Relaxed structures from a DFT study of the etch step (*Ge)3GeBr + F2(g) → (*Ge)2GeBrF + *GeF (F2 breaking the Ge-Ge back bond) on Ge(111), with one Br on each top Ge atom

They can include metastable forms and reference structures, such as a clean host or a free molecule. Learned potentials proposed many of the starting structures, and made any amorphous part.

A slab (Br9F2Ge54H9), relaxed in r2SCAN+rVV10 with the first 27 atoms held:
74
Lattice="11.9997 0 0 -5.9999 10.3921 0 0 0 27.5" pbc="T T F"
H 0 0 6
H 4 0 6
H 8 0 6
H -2 3.464 6
H 2 3.464 6
H 6 3.464 6
H -4 6.928 6
H 0 6.928 6
H 4 6.928 6
Ge 0 0 7.541
Ge 4 0 7.541
Ge 8 0 7.541
Ge -2 3.464 7.541
Ge 2 3.464 7.541
Ge 6 3.464 7.541
Ge -4 6.928 7.541
Ge 0 6.928 7.541
Ge 4 6.928 7.541
Ge 0 2.309 8.358
Ge 4 2.309 8.358
Ge 8 2.309 8.358
Ge -2 5.773 8.358
Ge 2 5.773 8.358
Ge 6 5.773 8.358
Ge -4 9.237 8.358
Ge 0 9.237 8.358
Ge 4 9.237 8.358
Ge 0.001 2.308 10.795
Ge 4 2.309 10.793
Ge 8.002 2.308 10.794
Ge -1.997 5.772 10.794
Ge 2.001 5.773 10.795
Ge 6.003 5.771 10.793
Ge -3.996 9.236 10.793
Ge 0.002 9.236 10.794
Ge 4.004 9.235 10.794
Ge 2.003 1.153 11.613
Ge 6.003 1.153 11.613
Ge 10.002 1.151 11.616
Ge 0.004 4.617 11.617
Ge 4.003 4.617 11.613
Ge 8.005 4.616 11.616
Ge -1.995 8.08 11.616
Ge 2.005 8.083 11.616
Ge 6.006 8.079 11.613
Ge 6.008 1.15 14.063
Ge 2.011 1.152 14.061
Ge 10.018 1.151 14.067
Ge 0.008 4.614 14.067
Ge 4.008 4.61 14.061
Ge 8.009 4.615 14.065
Ge -1.992 8.077 14.065
Ge 2.012 8.068 14.067
Ge 6.009 8.077 14.06
Ge 2.009 3.458 14.849
Ge 6.01 3.459 14.847
Ge -3.991 6.923 14.849
Ge 4.016 6.916 14.845
Ge -5.982 10.384 14.846
Ge -1.991 10.385 14.847
Ge 2.015 10.383 14.836
Ge -1.991 3.459 14.852
Ge 0.008 6.922 14.852
Br 4.003 6.941 17.147
Br 5.989 10.383 17.147
Br 7.877 0.072 17.159
Br 2.005 3.461 17.155
Br 5.993 3.479 17.154
Br 10.005 3.452 17.159
Br -3.993 6.924 17.155
Br 0.014 6.931 17.159
Br -2.017 10.391 17.154
F 3.425 9.564 19.014
F 4.241 9.088 20.124

A slab (Br9F2Ge54H9), relaxed in r2SCAN+rVV10 with the first 27 atoms held:
74
Lattice="11.9997 0 0 -5.9999 10.3921 0 0 0 27.5" pbc="T T F"
H 0 0 6
H 4 0 6
H 8 0 6
H -2 3.464 6
H 2 3.464 6
H 6 3.464 6
H -4 6.928 6
H 0 6.928 6
H 4 6.928 6
Ge 0 0 7.541
Ge 4 0 7.541
Ge 8 0 7.541
Ge -2 3.464 7.541
Ge 2 3.464 7.541
Ge 6 3.464 7.541
Ge -4 6.928 7.541
Ge 0 6.928 7.541
Ge 4 6.928 7.541
Ge 0 2.309 8.358
Ge 4 2.309 8.358
Ge 8 2.309 8.358
Ge -2 5.773 8.358
Ge 2 5.773 8.358
Ge 6 5.773 8.358
Ge -4 9.237 8.358
Ge 0 9.237 8.358
Ge 4 9.237 8.358
Ge 0.001 2.31 10.795
Ge 4.003 2.307 10.794
Ge 8.002 2.308 10.795
Ge -1.998 5.772 10.795
Ge 2.004 5.771 10.795
Ge 6.003 5.772 10.794
Ge -3.999 9.237 10.793
Ge 0.002 9.237 10.795
Ge 4 9.237 10.795
Ge 2.003 1.152 11.612
Ge 6.004 1.152 11.617
Ge 10.003 1.153 11.617
Ge 0.004 4.619 11.617
Ge 4.006 4.615 11.613
Ge 8.004 4.616 11.617
Ge -1.997 8.081 11.613
Ge 2.001 8.079 11.617
Ge 6.003 8.081 11.613
Ge 2.008 1.146 14.06
Ge 6.008 1.152 14.067
Ge 10.008 1.15 14.067
Ge 0.012 4.605 14.068
Ge 4.009 4.614 14.061
Ge 8.007 4.613 14.067
Ge -1.991 8.078 14.064
Ge 2.018 8.08 14.068
Ge 6.011 8.08 14.06
Ge 2.016 3.452 14.845
Ge -3.991 6.922 14.847
Ge 0.015 6.919 14.839
Ge 4.017 6.921 14.845
Ge -5.99 10.387 14.848
Ge -1.99 10.387 14.848
Ge -1.992 3.458 14.853
Ge 6.008 3.46 14.853
Ge 2.009 10.389 14.852
Br 2.002 3.468 17.145
Br 3.994 6.925 17.145
Br 3.993 0.013 17.155
Br -1.988 3.469 17.16
Br 5.999 3.465 17.159
Br 7.985 6.928 17.155
Br -0.12 7 17.164
Br -5.996 10.39 17.155
Br 2.003 10.382 17.159
F 1.443 6.076 18.961
F 2.279 5.573 20.049

A slab (Br9F2Ge54H9), relaxed in r2SCAN+rVV10 with the first 27 atoms held:
74
Lattice="11.9997 0 0 -5.9999 10.3921 0 0 0 27.5" pbc="T T F"
H 0 0 6
H 4 0 6
H 8 0 6
H -2 3.464 6
H 2 3.464 6
H 6 3.464 6
H -4 6.928 6
H 0 6.928 6
H 4 6.928 6
Ge 0 0 7.541
Ge 4 0 7.541
Ge 8 0 7.541
Ge -2 3.464 7.541
Ge 2 3.464 7.541
Ge 6 3.464 7.541
Ge -4 6.928 7.541
Ge 0 6.928 7.541
Ge 4 6.928 7.541
Ge 0 2.309 8.358
Ge 4 2.309 8.358
Ge 8 2.309 8.358
Ge -2 5.773 8.358
Ge 2 5.773 8.358
Ge 6 5.773 8.358
Ge -4 9.237 8.358
Ge 0 9.237 8.358
Ge 4 9.237 8.358
Ge -0.106 9.298 10.726
Ge 0.023 2.295 10.794
Ge 8.027 2.298 10.795
Ge 3.997 2.361 10.819
Ge -1.978 5.755 10.794
Ge 2.014 5.793 10.799
Ge 6.015 5.764 10.818
Ge -4.046 9.213 10.82
Ge 3.99 9.215 10.799
Ge 1.873 8.156 11.423
Ge 2.026 1.139 11.622
Ge 10.031 1.131 11.609
Ge 6.003 1.177 11.59
Ge 0.035 4.603 11.608
Ge 8.027 4.603 11.624
Ge -2.018 8.068 11.591
Ge 4.02 4.665 11.724
Ge 5.969 8.041 11.723
F 3.456 7.243 13.443
Ge 1.886 8.148 13.829
Ge 6.105 1.065 14.025
Ge -1.869 8.036 14.026
Ge 2.086 1.104 14.074
Ge 10.111 1.103 14.058
Ge 0.1 4.548 14.058
Ge 8.096 4.563 14.075
Ge 4.128 4.536 14.224
Ge 6.136 8.012 14.224
Ge 0.102 6.846 14.832
Ge -1.901 10.334 14.836
Ge 2.121 10.345 14.832
Ge 6.142 3.325 14.859
Ge -1.897 3.404 14.853
Ge 2.092 3.399 14.906
Ge -3.808 6.874 14.859
Ge -5.898 10.344 14.906
Ge 4.53 6.621 15.491
F 3.005 7.503 15.791
Br 0.176 6.88 17.132
Br -1.912 10.341 17.142
Br 2.128 10.263 17.131
Br 6.27 3.131 17.153
Br -1.852 3.378 17.159
Br 2.089 3.418 17.213
Br -3.577 6.86 17.154
Br -5.916 10.336 17.214
Br 4.92 6.395 17.747

A slab (Br9F2Ge54H9), relaxed in r2SCAN+rVV10 with the first 27 atoms held:
74
Lattice="11.9997 0 0 -5.9999 10.3921 0 0 0 27.5" pbc="T T F"
H 0 0 6
H 4 0 6
H 8 0 6
H -2 3.464 6
H 2 3.464 6
H 6 3.464 6
H -4 6.928 6
H 0 6.928 6
H 4 6.928 6
Ge 0 0 7.541
Ge 4 0 7.541
Ge 8 0 7.541
Ge -2 3.464 7.541
Ge 2 3.464 7.541
Ge 6 3.464 7.541
Ge -4 6.928 7.541
Ge 0 6.928 7.541
Ge 4 6.928 7.541
Ge 0 2.309 8.358
Ge 4 2.309 8.358
Ge 8 2.309 8.358
Ge -2 5.773 8.358
Ge 2 5.773 8.358
Ge 6 5.773 8.358
Ge -4 9.237 8.358
Ge 0 9.237 8.358
Ge 4 9.237 8.358
Ge 4 2.181 10.727
Ge -0.003 2.334 10.795
Ge 8.007 2.333 10.795
Ge -1.999 5.797 10.795
Ge 2.026 5.772 10.8
Ge 5.976 5.769 10.799
Ge -4.045 9.202 10.821
Ge 0.047 9.205 10.82
Ge 4.002 9.251 10.819
Ge 4.002 4.465 11.426
Ge 1.98 1.136 11.591
Ge 6.024 1.14 11.59
Ge 10.004 1.18 11.626
Ge 0.008 4.651 11.609
Ge 7.999 4.65 11.609
Ge -1.997 8.106 11.623
Ge 2.055 8.069 11.726
Ge 5.949 8.066 11.726
F 4.004 6.293 13.449
Ge 4.005 4.481 13.831
Ge 2.03 1.283 14.026
Ge 5.978 1.285 14.026
Ge 10.004 1.257 14.078
Ge -0.009 4.734 14.059
Ge 8.019 4.734 14.059
Ge -1.994 8.178 14.076
Ge 1.998 8.225 14.229
Ge 6.012 8.225 14.228
Ge 4.006 0.106 14.837
Ge 1.984 3.585 14.834
Ge 6.027 3.586 14.831
Ge 0.053 0.182 14.863
Ge 7.955 0.182 14.86
Ge -1.994 3.572 14.855
Ge -3.982 7.031 14.908
Ge -0.005 7.032 14.909
Ge 4.005 7.53 15.508
F 4.003 5.767 15.799
Br 4.008 0.084 17.144
Br 2.053 3.621 17.132
Br 5.961 3.62 17.13
Br 0.16 0.378 17.159
Br 7.858 0.376 17.157
Br -1.99 3.615 17.162
Br -3.994 7.008 17.215
Br 0.015 7.009 17.217
Br 4.009 7.967 17.766
